Simulation summary

At the rev-vdW-DF2 level, trigonal PbZnSe<sub>2</sub> (P3m1) shows a cell volume per atom of 29.5 Å^3/atom.

According to GGA-PBEsol, rhombohedral Hf<sub>4</sub>Zr<sub>3</sub>N<sub>7</sub> (R-3m) (-0.5% uniaxial strain parallel to [0001]) has a cell volume per atom of 11.5 Å^3/atom.

According to GGA-PBE, orthorhombic Ag<sub>4</sub>Bi (Ccce) has a cell volume per atom of 22.0 Å^3/atom.

At the EAM (force field) level, TaWAl6 (P4/mmm) shows a cell volume per atom of 16.6 Å^3/atom.